Computed values

compound; space group; functional; density [g/cm³]; mean distance to the nearest neighbour [Å]; lattice constant a [Å]; lattice constant b [Å]; lattice constant c [Å]; mean distance from the Lu site to its first shell of neighbours [Å]
orthorhombic lutetium niobium oxide (Lu₃NbO₇); Cmcm; r2SCAN meta-GGA; 8.827; 2.063; 10.36; 7.208; 7.354; 2.299